Simulation summary

With PBEsol, we obtain for CsClF (space group I4/mmm, no. 139) a lowest zone-center optical phonon frequency (negative if imaginary) of 35.98 1/cm, an ε_∞ (isotropic average) of 2.823, a direction-averaged n(0) of 1.680 and a birefringence (n_e − n_o) of 0.434. With PBEsol, we obtain for Rh2MgIn (space group P4/mmm, no. 123) a lowest zone-center optical phonon frequency (negative if imaginary) of 138.6 1/cm. Calculations on CaRh2Ge2 (space group I4/mmm, no. 139) with PBEsol yield a ρλ along the c-axis of 13.66 10⁻¹⁶ Ω m². With r²SCANh, we obtain for SiSbH (space group R3m, no. 160) a calculated energy band gap of 2.09 eV. With PBEsol, we obtain for Cu3VSe3Te (space group R3m) a lowest zone-center optical phonon frequency (negative if imaginary) of 69.23 1/cm. Calculations on CuSn4 (space group Ccce, no. 68) (-2% uniaxial deformation along [010]) with r2SCAN (remark: doubtful) yield an E_strained − E_unstrained of 3.160 meV atom⁻¹. With HSE06, we obtain for CdRhNiPb (space group F-43m, no. 216) a density of electronic states g(E) within roughly 0.2 eV on either side of the Fermi level of 0.481 states/eV per atom and a Fermi-surface average of v_F of 7.185 10⁵ m/s. With SOGGA, we obtain for YZr3Al8 (space group R3m, no. 160) an E_f of -0.53 eV atom⁻¹. With HSE06, we obtain for Al3NAs2 (space group I-4m2, no. 119) a calculated energy band gap of 0.99 eV. With HSE06, we obtain for CaMgGa2Al (space group F222) a calculated energy band gap of 0.00 eV. Calculations on WNbRuCu (space group P2/m, no. 10) with MACE-MPA-0 (machine-learned potential) yield an E_f of 0.08 eV atom⁻¹. With r2SCAN, we obtain for ZrNi5As (space group P4/mmm, no. 123) an e-ph resistivity at 300 K (I ∥ ab) of 36.77 μΩ-cm, a phonon-limited electrical resistivity ρ_c at 300 K of 34.48 μΩ-cm, a dimensionless electron–phonon coupling λ_el-ph of 0.194 and an electron mean free path at 300 K of 8.246 nm. Calculations on BaZnO2 (space group P3121) (-3.6% uniaxial strain along [0001]) with r2SCAN yield an avg. transverse strain ε_T of 1.182 %. With PBEsol, we obtain for Zn3CdAs8 (space group P-3m1) a cell volume per atom of 19.1 Å³ per atom. Calculations on BaSrAsI (space group R3m) (+1.6% biaxial strain in the (11-20) plane, other dimensions held) with HSE06 yield a calculated energy band gap of 2.12 eV. Calculations on TlAl3P4 (space group P3m1) with r2SCAN yield a cell volume per atom of 22.1 Å³ per atom.